Simulation summary

Crystal & Symmetry & System & Theory & Remark & Result \\
\hline
beta-Ga2O3 & C2/m & Au on Ga's site, on the Ga site with 6 O neighbours at a mean 2.00 Å, net spin 0 μB at charge +2 and 1 μB at charge +1 & HSE06 hybrid DFT & such barriers missed their lab check, and real ones can be far lower & non-radiative electron-capture barrier by Marcus theory, starting from charge state +2 0.45 eV \\
β-Si3N4 & - & C_{Si}–Ti_{Si} center, net spin 0 μB at charge 0 and 1 μB at charge -1, in a metastable form at charge 0 & DD-r2SCAN & such barriers missed their lab check, and real ones can be far lower & Marcus barrier for hole capture in charge state -1 2.44 eV \\
GaN & - & O_{N}–V_{N} center, net spin 0 μB at charge +2 and 1 μB at charge +1, in a metastable form at charge +2 & HSE06 hybrid DFT & the pair isn't bound at some charges; such barriers missed their lab check, and real ones can be far lower & non-radiative electron-capture barrier by Marcus theory, starting from charge state +2 0.00 eV; ΔEb for hole capture, q = +1 (classical, from potential energy curves along the configuration coordinate) 1.03 eV; Marcus barrier for hole capture in charge state +1 0.99 eV \\
MgO & - & Cd_{Mg}, net spin 1 μB at charge +1 and 0 μB at charge 0 & DD-r2SCAN & such barriers missed their lab check, and real ones can be far lower & Marcus barrier for hole capture in charge state 0 0.00 eV \\
monoclinic HfO2 & P21/c, monoclinic & Ba_{Hf}–H_{i} center, net spin 1 μB at charge 0 and 0 μB at charge -1, in a metastable form at charge -1 & HSE06 hybrid DFT & one charge is never the lowest (negative U); the host also self-traps holes; such barriers missed their lab check, and real ones can be far lower & Marcus barrier for hole capture in charge state -1 0.00 eV \\
tetragonal SrTiO3 & I4/mcm & Re on Ti's site, net spin 1 μB at charge +2 and 2 μB at charge +1 & r2SCAN meta-GGA & the carrier changes its orbital on the way; depends on the cell's size; may include a distortion of the host itself; such barriers missed their lab check, and real ones can be far lower & non-radiative electron-capture barrier by Marcus theory, starting from charge state +2 0.01 eV; Marcus barrier for hole capture in charge state +1 0.39 eV \\
ZnSe & - & P_{Se}, net spin 1 μB at charge 0 and 0 μB at charge -1 & HISS & from an extrapolated curve; such barriers missed their lab check, and real ones can be far lower & non-radiative electron-capture barrier by Marcus theory, starting from charge state 0 1.64 eV; ΔEb for hole capture, q = -1 (classical, from potential energy curves along the configuration coordinate) 0.02 eV; Marcus barrier for hole capture in charge state -1 0.00 eV \\
hexagonal La2O3 & P-3m1, trigonal & Ni_{La}, net spin 2 μB at charge -1 and 1 μB at charge -2, in a metastable form at charge -2 & HISS & it has rearranged away from the named sites; one vibration describes it poorly; the host also self-traps holes; such barriers missed their lab check, and real ones can be far lower & Marcus barrier for hole capture in charge state -2 1.04 eV \\